A neutral vacancy on the silver sublattice (14-fold site) in Pd4Ag3Te (I4/mmm) (32-atom supercell, elemental reference states) was studied in MS-B86bl (remark: doubtful: it includes the strain energy of another functional's geometry), where its formation energy equals 1.20 eV.
Within r2SCAN+rVV10, Ag substituting for Au (site 3 of 3) in Ca2Au4Zn3Ga (C222) (1 in 12) (remark: doubtful: the cells may differ in a second way, such as a distortion that only some of them made, so their differences needn't come from the stated change) is found to have a density of states N(E) averaged over approximately E_F ± 0.4 eV of 0.385 states/eV per atom.
Within HSEsol, neutral antisite selenium on the sulfur sublattice (site 2 of 2) in Hf4S2Se5Te (P3m1) (simulation box of 48 atoms) is found to have a density of states N(E) averaged over approximately E_F ± 0.4 eV of 0.103 states/eV per atom.
Within HSEsol, the PrSF (100) surface (P4/nmm) (d_slab = 5.8 Å) is found to have a net magnetic moment μ of 0.44 μB/atom.
Within PBEsol, TaNbNi2Si2 (Pmn2_1) is found to have a formation enthalpy of -0.78 eV atom⁻¹.
A neutral vacancy on the copper sublattice (12-fold site) in Cu2Ge (P4/nmm) (simulation box of 24 atoms) was studied in r2SCAN, where its mean outward NN displacement Δr around the defect equals -0.047 Å and its max. displacement of host atoms equals 0.105 Å.
A nanosheet of ordered W0.2Mo0.8S2 (Cm) (2L) was studied in r2SCAN+D3(BJ), where its cleavage energy equals 0.47 J/m².
the SrMg2Ag4 (100) surface (I4/mmm) (d_slab = 10.7 Å) was studied in HSE06, where its electron work function equals 3.79 eV.
Within PBEsol, lanthanum-site zirconium in LaRh2Cu4 (I4/mmm) (substitution level 1/4) is found to have a density of states N(E) averaged over approximately E_F ± 0.4 eV of 0.771 states/eV per atom.
Silicon-site gallium (site 3 of 4) in Pt3Ni3Ge2Si4 (Pmm2) (substitution level 1/16) was studied in optB88-vdW (remark: doubtful: it includes the strain energy of another functional's geometry), where its energy of substitution equals -0.46 eV.
A neutral vacancy on the sodium sublattice in antifluorite Na2Se (simulation box of 24 atoms) was studied in r2SCAN, where its net spin magnetisation per cell equals 1 μ_B and its largest atomic spin magnetic moment equals 0.129 μ_B.
Within LDA, the YAgSnTe3 (110) surface (P2_1/m) (d_slab = 7.6 Å) is found to have an EA of 4.29 eV.